First-principles data

formula & symmetry & case & method & remark & result \\
\hline
Co₂GeTe₅ & P2₁/c & - & r2SCAN+rVV10 & - & volume 22.2 Å³ per atom \\
Al₂InBeSiN₅ & P2₁ & - & G0W0 with the Wannier-Mott model (from r2SCAN) & with the binding by the Wannier-Mott model & calculated optical gap by G0W0 and the Bethe-Salpeter equation 4.93 eV; energy of the lowest direct exciton by G0W0 and the Bethe-Salpeter equation 4.99 eV \\
Cr₂CaTe₄ & Fd3̄m & - & r2SCAN+rVV10 & - & density 5.09 g/cm³; cohesive energy 3.52 eV/atom \\
MnVN & P4/nmm & double counting: following, bands: pbesol, kelvin: 600 & PBEsol+DMFT at 600 K, paramagnetic & - & paramagnet's gap by DMFT 0.0 eV; mass enhancement by DMFT 2.02; electronic heat capacity coefficient γ by DMFT, per formula unit 13.7 mJ/(mol K²); lasting local moment by DMFT 1.09 μB; instantaneous local moment by DMFT 2.29 μB \\
Ge₂MoN₄ & P2₁/m & - & DFT-r2SCAN & - & calculated band gap 0.43 eV \\
Mn₂Mg₂GeSi & P4mm & - & DFT-r2SCAN & - & density 4.19 g/cm³; energy above competing phases 74 meV/atom; cohesive energy 3.35 eV/atom; states at Fermi level 0.33 per eV per atom \\
Os₃W & P6₃/mmc & (101̄3) face & DFT-r2SCAN & - & surface energy 3.38 J/m² \\
Bi₂GeS₅ & P2₁/c & - & r2SCAN+rVV10 & - & formation energy -0.41 eV per atom \\